Simulation summary

1. ordered KFeAl0.5Ga0.5H6 (C2), (001) biaxial strain, ε = +3%: PBEsol CBM effective mass 1.33 m_0
2. NbMo (Imm2): TPSS (remark: doubtful: it includes the strain energy of another functional's geometry) formation energy from the elements -0.10 eV atom⁻¹
3. BeZnHgSe3 (Cm): MACE-MPA-0 (machine-learned potential) lowest zone-center optical phonon frequency (negative if imaginary) 42.42 cm-1
4. C22H14N2 (P2_1/c): r²SCAN+D3(BJ) (remark: without LO-TO splitting) highest phonon wavenumber at q = 0 (without LO–TO splitting) 3570 cm-1
5. Sr2TeSeV4O16 (C2/m): r²SCAN V/N 15.1 Å3/atom
6. LiFeO3 (R-3): PBEsol CBM effective mass 2.61 m_0
7. Ca2GeSb2 (Cmc2_1): HSE06 formation energy from the elements -0.70 eV atom⁻¹
8. LuNiAl2 (Cmcm): PBEsol density of states within about 0.2 eV of the Fermi energy 0.434 states/eV per atom